Computed values

Within r2SCAN+SOC, an Al4PdSi(110) slab in I41/amd (film thickness 10.5 Å) is found to have a work function of 4.45 eV.